r2SCAN+U predicts that Ca6VO8 (space group I4/mmm) has a mean V spin magnetic moment including the spin polarization it induces of 1 μB.
r2SCAN+rVV10 predicts that C₁₂H₁₀MnN₄O₁₀ (space group C2/c) has a mean Mn spin magnetic moment including the spin polarization it induces of 5 μB.
r2SCAN gives MnCo₈S₈ (space group Fm3̄m) a mean Co spin magnetic moment including the spin polarization it induces of 0.96 μB and a mean Mn spin magnetic moment including the spin polarization it induces of 3.66 μB.
r2SCAN gives FeHC₅O₄ (space group C2/m) a mean Fe spin magnetic moment including the spin polarization it induces of 3.99 μB.
r2SCAN predicts that RbK2PtO4 (space group I-4m2) has a mean Pt spin magnetic moment including the spin polarization it induces of 3 μB.
r2SCAN predicts that thiospinel zinc thiochromite has a mean Cr spin magnetic moment including the spin polarization it induces of 3 μB.
r2SCAN predicts that RhNi₄La (space group Cmmm) has a mean Rh spin magnetic moment including the spin polarization it induces of 0.29 μB.
r2SCAN+U gives CuRb₄Si₂O₇ (space group P1̄) a mean Cu spin magnetic moment including the spin polarization it induces of 1 μB.
r2SCAN predicts that V3Mn2Ru (space group P4/mmm) (remark: may be wrong, to judge by measurements) has a mean Mn spin magnetic moment including the spin polarization it induces of 2.57 μB.
r2SCAN gives NH₄MnAs₃S₆ (space group R3) a mean Mn spin magnetic moment including the spin polarization it induces of 5 μB.
r2SCAN gives Ir₂MnZr₃ (space group P4/mmm) (remark: With all its spins parallel, the crystal lies 17 meV per spin above this order in r2SCAN, which is far more than in the model. So its spins don't follow the model, and none of these values can be relied on) a mean Mn spin magnetic moment including the spin polarization it induces of 2.56 μB.
r2SCAN gives ScFeGa5 (space group P4/mmm) a mean Fe spin magnetic moment including the spin polarization it induces of 1.61 μB.
r2SCAN gives RhPdGeO₆ (space group P4₂nm) a mean Rh spin magnetic moment including the spin polarization it induces of 1 μB.
r2SCAN predicts that MgNiIr2 (space group C2/m) has a mean Ni spin magnetic moment including the spin polarization it induces of 1.06 μB.
r2SCAN+U predicts that Ti₂CrNaO₆ (space group C2/c) has a mean Cr spin magnetic moment including the spin polarization it induces of 3 μB.
r2SCAN gives RuCuCa₂O₆ (space group C2) a mean Cu spin magnetic moment including the spin polarization it induces of 1.5 μB and a mean Ru spin magnetic moment including the spin polarization it induces of 2.48 μB.
r2SCAN predicts that V2IrPd (space group P4/mmm) (remark: With all its spins parallel, the crystal lies 7.5 meV per spin above this order in r2SCAN, which is far less than in the model. So its spins don't follow the model, and none of these values can be relied on) has a mean V spin magnetic moment including the spin polarization it induces of 0.66 μB.
r2SCAN predicts that Ir₅CoCr₂ (space group Amm2) has a mean Co spin magnetic moment including the spin polarization it induces of 2.11 μB.
r2SCAN predicts that Sr2MnRhO6 (space group I4/m) has a mean Mn spin magnetic moment including the spin polarization it induces of 4.09 μB.
r2SCAN+U gives PtNiBiO₆ (space group P4₂nm) a mean Ni spin magnetic moment including the spin polarization it induces of 2.6 μB and a mean Pt spin magnetic moment including the spin polarization it induces of 0.40 μB.
r2SCAN gives MnMoP (space group Pnma) a mean Mn spin magnetic moment including the spin polarization it induces of 2.13 μB.
r2SCAN predicts that SrPdS₂O₈ (space group R3̄) has a mean Pd spin magnetic moment including the spin polarization it induces of 2 μB.
r2SCAN+U+rVV10 predicts that (NH₄)₂CrF₅·6H₂O (space group P3̄c1) has a mean Cr spin magnetic moment including the spin polarization it induces of 3 μB.
r2SCAN+U predicts that CsFeMoF6 (space group Imma) has a mean Fe spin magnetic moment including the spin polarization it induces of 4 μB and a mean Mo spin magnetic moment including the spin polarization it induces of 3 μB.